| Formula | Space group | Functional | Result |
|---|---|---|---|
| Sc8Te4Se3S | R-3m | DFT-r2SCAN | imaginary part of the interband dielectric function at 0.5 eV 65; imaginary part of the interband dielectric function at 0.75 eV 26; imaginary part of the interband dielectric function at 1 eV 16; imaginary part of the interband dielectric function at 1.25 eV 15; imaginary part of the interband dielectric function at 1.5 eV 15; imaginary part of the interband dielectric function at 2 eV 8.4 |
| Ca3Zn7Ga4 | C2/m | DFT-r2SCAN | imaginary part of the interband dielectric function at 3 eV 14; imaginary part of the interband dielectric function at 5 eV 5.4 |